r2SCAN+rVV10 and r2SCAN gives Ag3NbSe2S2 (No. 35) a stiffness coefficient c11 of 38.7 GPa, a stiffness coefficient c12 of 26.8 GPa, a stiffness coefficient c13 of 10.3 GPa, a stiffness coefficient c22 of 42.5 GPa, a stiffness coefficient c23 of 11.4 GPa and a stiffness coefficient c33 of 55.5 GPa.